We ran MACE-MPA-0 (machine-learned potential) on rhombohedral Hg2Pb2S3Se (space group R3m, #160) and found that its formation enthalpy is -0.23 eV/atom.